Within SevenNet-l3i5 (machine-learned potential), Nb5C2N3 [R-3m] ((0001)-plane biaxial strain: -1.2%) is found to have a strain energy E_s of 3.748 meV/atom and a mean in-plane stress (negative in compression) of -4.525 GPa.

Ag2TaNbO6 [R-3] was studied in MACE-MPA-0 (machine-learned potential), where its frequency of the lowest Γ-point optical mode (negative values denote imaginary frequencies) equals -124.5 cm-1.

RuCo2Cu intermetallic [C2/m] (under uniaxial strain of +2.4% in the [010] direction) was studied in SevenNet-0 (machine-learned potential) (remark: not the ground state), where its mean atomic volume equals 12 Å3/atom.

ordered SnS1.5Se0.5 [P3m1] ((11-20)-plane biaxial strain: +3%) was studied in PBE+D3(BJ), where its unit-cell edge length a equals 3.784 Å, its lattice parameter c equals 12.15 Å, its theoretical density equals 4.639 g cm⁻³, its ⟨d_NN⟩ equals 2.609 Å, its shortest center-to-vertex distance in the Se coordination polyhedron equals 2.691 Å and its largest Se–ligand distance in the first coordination shell equals 2.727 Å.

Within DFT (r2SCAN), ordered In0.25Ga0.25Al0.5Sb [Cm] is found to have an enthalpy of formation of -0.2 eV atom⁻¹.

Fe2TaNbO8 [Imm2] was studied in DFT (PBE) (remark: not the ground state; doubtful), where its conduction-band effective mass equals 1.90 m0.

Within DFT (PBEsol), Mn2FeCo [P4mm] (+0.75% biaxial strain in the (110) plane) is found to have a magnetic moment of 1.7 μB per atom.

ordered Si0.75Ge0.25O2 [R-3] ((0001)-plane biaxial strain: +1.5%) was studied in rigid-ion Morse (force field), where its mean atomic volume equals 8 Å3/atom.